DFT results

Formula & System & Functional & Remark & Result \\
\hline
an O vacancy near the interface of HfO2 on Si(001) & 6.5 Å into the amorphous HfO2 from interface 1, the upper (001) face of Si against HfO2, total charge 0, reaction: the O vacancy + H2 → 2 H on its cations & HSE06 & one path at one site in one model; the start was held apart, and is no minimum; the H2 is bound to the site; not checked against measurements & initial-state energy relative to the isolated neutral site and gas-phase H2 0.77 eV \\
normal Si-O bond close to the Si(001)/Si4O5N2 interface & 1.3 Å into the Si from interface 2, total charge 0, reaction: Si-O + H2 → Si-H + H-O & HISS & one path at one site in one model; not checked against measurements & initial-state energy relative to the isolated neutral site and gas-phase H2 1.03 eV; energy at the top of the minimum-energy path relative to the unreacted neutral site and isolated H2 2.36 eV; energy of the reaction-path end point relative to the neutral site and H2 at infinite separation 1.06 eV \\